Computed values

Within r2SCAN, βII-lithium zinc silicate is found to have a mean electron effective mass of 0.46 m_e.

Within r2SCAN, CuAu3 [Pm-3m] is found to have a unscreened plasma energy of free electrons of 7.46 eV, a plasmonic quality −ε1/ε2 at 633 nm of 1.7, a sunlight absorbed by an opaque piece of 22 %, a daylight through a 10 nm film of 49 % and a mean interband ε2 from 800 to 2500 nm of 20.

Mo2Mn4Ga3C3 [C2/c] was studied in r2SCAN, where its states at the Fermi level per eV per atom of its element (Mo 4d) equals 0.79, its states at the Fermi level per eV per atom of its element (Mn 3d) equals 0.47, its states at the Fermi level per eV per atom of its element (Ga 4s) equals 0.026, its states at the Fermi level per eV per atom of its element (Ga 4p) equals 0.15 and its states at the Fermi level per eV per atom of its element (C 2p) equals 0.083.

Within r2SCAN, Cu₂Pt₉Mn [#123] is found to have a sizes of spin moments (with spin-orbit coupling, Mn) of 4.05 μB.

Within r2SCAN, LiZn3F8 [Cm] is found to have a field gradient Vzz (Li) of 0.04 ×10²¹ V/m², a field gradient's asymmetry (Li) of 0.67, a quadrupole coupling size (Li) of 0.041 MHz and a highest NQR line (Li) of 0.022 MHz.

Within r2SCAN, AuNiTa [#44] is found to have a states at Fermi level with spin-orbit coupling of 0.54 per eV per atom.

Within r2SCAN, Mg₂Y₃Sb₃O₁₄ [#166] is found to have a mean electron effective mass of 0.43 m_e.

Au₄Ba₃As₄ [#12] was studied in r2SCAN+rVV10, where its states at the Fermi level per eV per atom of its element (Ba 5d) equals 0.26, its states at the Fermi level per eV per atom of its element (Au 5d) equals 0.034, its states at the Fermi level per eV per atom of its element (As 4s) equals 0.017 and its states at the Fermi level per eV per atom of its element (As 4p) equals 0.085.